DFT results

formula; symmetry; system; functional; result
monoclinic Ga4PAs2Sb; Cm, monoclinic; (010)-oriented surface, t_film = 10.3 Å; r2SCAN+D3(BJ); electron affinity 4.10 eV
vacancy-ordered double perovskite rubidium hexabromostannate(IV); -; (111)-oriented surface, t_film = 19.1 Å; HSE06; ionization energy 7.25 eV
SiGe7; Amm2; C substituting for Ge (site 4 of 5), 1 in 28; r²SCAN; substitution energy 2.16 eV
Li9Bi2Sb; Immm; (001) surface, 7.0 Å film; GGA-PBEsol; ionization energy 4.11 eV
rhombohedral Hg2PBr; R3m, rhombohedral; (11-20)-oriented surface, t_film = 6.4 Å; GGA-PBEsol; calculated band gap 1.68 eV
trigonal NiCu2Al3 intermetallic; P-3m1, trigonal; -; GGA-PBEsol; lowest optical phonon at the zone centre (negative if imaginary) 114.5 cm⁻¹
cubic TaV4Cr intermetallic; F-43m, cubic; molybdenum substituting for tantalum (Mo_{Ta}), 1 out of 4; r²SCAN; density of states within about 0.4 eV of the Fermi level 0.601 states/eV per atom
Ti2Sn3S10; C2/m; -; MACE-MPA-0+D3(BJ) (machine-learned potential); formation energy -0.86 eV per atom
rhombohedral SiGe; R-3m, rhombohedral; (0001)-oriented surface, H-passivated thin film, t = 12.9 Å; PBE0@PBE; calculated smallest direct gap 2.297 eV
Cs2SiF6; Fm-3m; (110) surface, 6.3 Å film; MS2; electron affinity 1.05 eV
wurtzite indium(III) nitride; P63mc, hexagonal; zirconium substituting for indium (Zr_{In}), 1 out of 18; SevenNet-0 (machine-learned potential); substitution energy -3.14 eV
orthorhombic CoNiGeSi; Pmn21, orthorhombic; -; PET-OMat-S (machine-learned potential); "shear modulus (Hill average) 66.44 GPa; Young's modulus (Hill average) 175.2 GPa"